an isolated slab with 8 metal-atom layers built from bulk ferroelectric Pca21 Hf0.5Zr0.5O2 in the (101) orientation (polar axis c, Hf and Zr in alternate planes, at +1.5% biaxial strain, bare) was studied in PBEsol on r2SCAN+rVV10 geometries (remark: not checked against measurements; includes the effect of the field from its faces' net charge; it may have no barrier to the lower form; only metastable), where its (E_slab − N·E_bulk)/(2A), with E_bulk at the same strain as the slab equals 1.727 J m⁻² and its total energy referenced to the zero-strain bulk monoclinic phase (space group P21/c) equals 585.0 meV per cation.